First-principles data

Within PBEsol+DMFT, the (001) surface of B19 VPt (4.7 Å slab) is found to have a maximum long-time d-shell magnetic moment in the paramagnetic phase of 0.786 Bohr magnetons, a highest instantaneous on-site magnetic moment of the d electrons of 2.078 Bohr magnetons and a quasi-particle mass in units of the bare band mass of 1.682.
O(N) in manganese nitride Mn3N2 [#123] (on 1 of 16 sublattice sites) was studied in PBEsol+DMFT, where its maximum long-time d-shell magnetic moment in the paramagnetic phase equals 4.417 Bohr magnetons and its highest instantaneous on-site magnetic moment of the d electrons equals 4.487 Bohr magnetons.
Within PBEsol+DMFT, the (110) surface of Ta-Fe-Al compound TaFe4Al3 [#123] (4.1 Å slab) is found to have a maximum long-time d-shell magnetic moment in the paramagnetic phase of 1.964 Bohr magnetons and a highest instantaneous on-site magnetic moment of the d electrons of 2.411 Bohr magnetons.
the Ru-Sn compound RuSn2 [#140] was studied in PBEsol+DMFT, where its maximum long-time d-shell magnetic moment in the paramagnetic phase equals 0.099 Bohr magnetons, its highest instantaneous on-site magnetic moment of the d electrons equals 1.456 Bohr magnetons and its quasi-particle mass in units of the bare band mass equals 1.135.
Within PBEsol+DMFT, the tantalum nickel silicide TaNiSi [#216] is found to have a maximum long-time d-shell magnetic moment in the paramagnetic phase of 0.037 Bohr magnetons, a highest instantaneous on-site magnetic moment of the d electrons of 1.033 Bohr magnetons and a quasi-particle mass in units of the bare band mass of 1.055.
A (001) thin film of Fe-Co compound Fe4Co3 (t_film ≈ 10 Å, surface ∥ parent {100}_cubic) was studied in PBEsol+DMFT, where its maximum long-time d-shell magnetic moment in the paramagnetic phase equals 2.748 Bohr magnetons and its highest instantaneous on-site magnetic moment of the d electrons equals 2.891 Bohr magnetons.
Within PBEsol+DMFT, Nb5V2CN6 [#156] is found to have a maximum long-time d-shell magnetic moment in the paramagnetic phase of 0.099 Bohr magnetons and a highest instantaneous on-site magnetic moment of the d electrons of 1.691 Bohr magnetons.
Cu2MnSiS4 [#121] was studied in PBEsol+DMFT, where its maximum long-time d-shell magnetic moment in the paramagnetic phase equals 4.770 Bohr magnetons and its highest instantaneous on-site magnetic moment of the d electrons equals 4.795 Bohr magnetons.
The (100) surface of barium iron rhodium arsenide BaFeRhAs2 [#119] (4.0 Å slab) was studied in PBEsol+DMFT, where its maximum long-time d-shell magnetic moment in the paramagnetic phase equals 2.206 Bohr magnetons and its highest instantaneous on-site magnetic moment of the d electrons equals 2.500 Bohr magnetons.
the iron platinum antimonide Fe8Pt7Sb [#139] (intermediate pair) was studied in PBEsol+DMFT, where its maximum long-time d-shell magnetic moment in the paramagnetic phase equals 2.661 Bohr magnetons and its highest instantaneous on-site magnetic moment of the d electrons equals 2.857 Bohr magnetons.
N(B) in manganese boride MnB2 [#191] (on 1 of 16 sublattice sites) was studied in PBEsol+DMFT, where its maximum long-time d-shell magnetic moment in the paramagnetic phase equals 1.865 Bohr magnetons and its highest instantaneous on-site magnetic moment of the d electrons equals 2.516 Bohr magnetons.
RePtFe2 [C2/m] was studied in PBEsol+DMFT (remark: not the ground state), where its maximum long-time d-shell magnetic moment in the paramagnetic phase equals 0.603 Bohr magnetons, its highest instantaneous on-site magnetic moment of the d electrons equals 1.921 Bohr magnetons and its quasi-particle mass in units of the bare band mass equals 1.590.
CaCo2B2N [#139] was studied in PBEsol+DMFT, where its maximum long-time d-shell magnetic moment in the paramagnetic phase equals 0.300 Bohr magnetons, its highest instantaneous on-site magnetic moment of the d electrons equals 1.435 Bohr magnetons and its quasi-particle mass in units of the bare band mass equals 1.569.
Within PBEsol+DMFT, Fe9Al2Ga [P-3m1] is found to have a maximum long-time d-shell magnetic moment in the paramagnetic phase of 1.731 Bohr magnetons and a highest instantaneous on-site magnetic moment of the d electrons of 2.297 Bohr magnetons.
Sn substituting for Sb (4-fold site) in Ru9Zn7Sb8 [Fm-3m] (1 in 8) was studied in PBEsol+DMFT, where its maximum long-time d-shell magnetic moment in the paramagnetic phase equals 0.152 Bohr magnetons and its highest instantaneous on-site magnetic moment of the d electrons equals 1.416 Bohr magnetons.
Within PBEsol+DMFT, neutral V(N) (site 3 of 3) in titanium chromium nitride Ti3CrN4 [#47] (cell size N_atoms = 32) is found to have a maximum long-time d-shell magnetic moment in the paramagnetic phase of 1.805 Bohr magnetons and a highest instantaneous on-site magnetic moment of the d electrons of 2.438 Bohr magnetons.
Within PBEsol+DMFT, the (100) surface of TaNiP [Pnma] (9.1 Å film) is found to have a maximum long-time d-shell magnetic moment in the paramagnetic phase of 0.066 Bohr magnetons, a highest instantaneous on-site magnetic moment of the d electrons of 0.999 Bohr magnetons and a quasi-particle mass in units of the bare band mass of 1.103.
Within PBEsol+DMFT, the (001) surface of TaNbC2 [I41/amd] (6.7 Å film) is found to have a maximum long-time d-shell magnetic moment in the paramagnetic phase of 0.086 Bohr magnetons, a highest instantaneous on-site magnetic moment of the d electrons of 1.654 Bohr magnetons and a quasi-particle mass in units of the bare band mass of 1.029.
Within PBEsol+DMFT, the tantalum niobium chromium nitride Ta2Nb2CrN5 [#107] (remark: not the ground state) is found to have a maximum long-time d-shell magnetic moment in the paramagnetic phase of 2.909 Bohr magnetons and a highest instantaneous on-site magnetic moment of the d electrons of 3.137 Bohr magnetons.
the Nb-Co-Bi compound Nb3CoBi [#11] was studied in PBEsol+DMFT, where its maximum long-time d-shell magnetic moment in the paramagnetic phase equals 0.152 Bohr magnetons, its highest instantaneous on-site magnetic moment of the d electrons equals 1.777 Bohr magnetons and its quasi-particle mass in units of the bare band mass equals 1.176.
Within PBEsol+DMFT, Nb3Te4 [P63/m] is found to have a maximum long-time d-shell magnetic moment in the paramagnetic phase of 0.117 Bohr magnetons and a highest instantaneous on-site magnetic moment of the d electrons of 1.728 Bohr magnetons.
FeSeO3F [#14] was studied in PBEsol+DMFT (remark: not the ground state), where its maximum long-time d-shell magnetic moment in the paramagnetic phase equals 4.743 Bohr magnetons and its highest instantaneous on-site magnetic moment of the d electrons equals 4.766 Bohr magnetons.
Within PBEsol+DMFT, N(O) (site 1 of 2) in barium strontium iron oxide Ba2SrFeO6 [#87] (on 1 of 24 sublattice sites) is found to have a maximum long-time d-shell magnetic moment in the paramagnetic phase of 2.753 Bohr magnetons and a highest instantaneous on-site magnetic moment of the d electrons of 3.036 Bohr magnetons.
the hafnium manganese germanide Hf2Mn3Ge [#194] was studied in PBEsol+DMFT, where its maximum long-time d-shell magnetic moment in the paramagnetic phase equals 0.798 Bohr magnetons, its highest instantaneous on-site magnetic moment of the d electrons equals 2.137 Bohr magnetons and its quasi-particle mass in units of the bare band mass equals 1.878.
Within PBEsol+DMFT, the (001) surface of Ni-Au-Zn compound NiAu2Zn2 [#12] (10.6 Å slab) is found to have a maximum long-time d-shell magnetic moment in the paramagnetic phase of 0.119 Bohr magnetons, a highest instantaneous on-site magnetic moment of the d electrons of 0.934 Bohr magnetons and a quasi-particle mass in units of the bare band mass of 1.327.
Within PBEsol+DMFT, neutral Mn(Sc) in scandium zirconium manganese arsenide Sc3Zr3MnAs2 [#157] (cell size N_atoms = 27) is found to have a maximum long-time d-shell magnetic moment in the paramagnetic phase of 3.474 Bohr magnetons and a highest instantaneous on-site magnetic moment of the d electrons of 3.651 Bohr magnetons.
Within PBEsol+DMFT, the (110) surface of Mo-Mn-Al compound MoMn2Al [#225] (4.1 Å slab) is found to have a maximum long-time d-shell magnetic moment in the paramagnetic phase of 3.214 Bohr magnetons and a highest instantaneous on-site magnetic moment of the d electrons of 3.452 Bohr magnetons.
Cr5BSi3 [#193] was studied in PBEsol+DMFT, where its maximum long-time d-shell magnetic moment in the paramagnetic phase equals 0.445 Bohr magnetons and its highest instantaneous on-site magnetic moment of the d electrons equals 1.913 Bohr magnetons.
The (110) surface of NbIr8 [I4/mmm] (5.8 Å film) was studied in PBEsol+DMFT, where its maximum long-time d-shell magnetic moment in the paramagnetic phase equals 0.028 Bohr magnetons, its highest instantaneous on-site magnetic moment of the d electrons equals 1.680 Bohr magnetons and its quasi-particle mass in units of the bare band mass equals 1.004.
Within PBEsol+DMFT, S(O) (site 3 of 4) in K6CuSi2O8 [#2] (doped with 12.5% sulfur) is found to have a maximum long-time d-shell magnetic moment in the paramagnetic phase of 0.736 Bohr magnetons and a highest instantaneous on-site magnetic moment of the d electrons of 0.881 Bohr magnetons.
A freestanding sheet of ordered Hf0.5Zr0.5VS4 [#12] (layer number N = 1) was studied in PBEsol+DMFT, where its maximum long-time d-shell magnetic moment in the paramagnetic phase equals 0.910 Bohr magnetons, its highest instantaneous on-site magnetic moment of the d electrons equals 1.887 Bohr magnetons and its quasi-particle mass in units of the bare band mass equals 1.750.
Ti2GeN [#194] was studied in PBEsol+DMFT, where its maximum long-time d-shell magnetic moment in the paramagnetic phase equals 0.088 Bohr magnetons and its highest instantaneous on-site magnetic moment of the d electrons equals 1.560 Bohr magnetons.